[BLYP] Ag1 Cr1 Ni2 (space group P4/mmm, #123), P = 10 GPa: density of states within about 0.2 eV of the Fermi level = 0.942 states/eV per atom, mean Fermi velocity = 3.173 10⁵ m/s
[r2SCAN-L] Ca1 Ni2 Zr2 (space group I4/mmm, #139): density of states within about 0.2 eV of the Fermi level = 0.576 states/eV per atom